MgNiNpO6 (C2/c) by r2SCAN+U -> electron occupation of the 3d subshell per nickel atom 8.0, centre of gravity of the occupied Ni 3d states with respect to the top of the valence band -3.47 eV, electron occupation of the 6d subshell per neptunium atom 1.7, centre of gravity of the occupied Np 6d states with respect to the top of the valence band -4.10 eV, electron occupation of the 5f subshell per neptunium atom 3.5, centre of gravity of the occupied Np 5f states with respect to the top of the valence band -2.26 eV
orthorhombic FeTeS (Pmn2_1) by DFT (r2SCAN) -> formation energy relative to the convex hull 171 meV atom⁻¹, crystal binding energy relative to isolated atoms 3.49 eV atom⁻¹, density ρ 6.91 g/cm^3, ΔHf (incl. SOC) -0.192 eV atom⁻¹
Pd3Ga2Al8 (Cmmm) by DFT (r2SCAN) -> bulk modulus B0 104 GPa
monoclinic ZnPtRh (Pm) by DFT (r2SCAN) -> ε″ (interband, 0.5 eV) 118, ε″ (interband, 0.75 eV) 63, ε″ (interband, 1 eV) 46, ε″ (interband, 1.25 eV) 37, ε″ (interband, 1.5 eV) 29, ε″ (interband, 2 eV) 19
BaRu4Sn6 (I-42m) by DFT (r2SCAN) -> NN Ru–Sn separation 2.59 Å, NN Ba–Sn separation 3.44 Å
Rb3Sr2PaTe6 (C2/m) by r2SCAN+rVV10 shifted to the HSE06 gap -> refractive index n for 589 nm light polarised normal to (001) 2.46, refractive index along the b axis at 589 nm 2.60, RI at 589 nm (along a) 2.60
trigonal InAgP2Se6 (P-31c) by r2SCAN+rVV10 -> conduction-band effective mass 0.22 m_0
hexagonal Zn2CuCa2Sb3 (P6_3/mmc) by r2SCAN+rVV10 -> N(EF) with SOC 0.01 per eV per atom